DFT results

We ran RPBE on Ba1 Ge2 La1 Zn2 (space group P6̄m2, #187) (remark: doubtful: it includes the strain energy of another functional's geometry) and found that its heat of formation is -0.58 eV per atom.

When Cr1 N5 Ti2 Zr2 (space group Immm, #71) (+3% uniaxial strain along [100]) is calculated with DFT-PBEsol, the magnetic moment per atom is 0.27 μB per atom.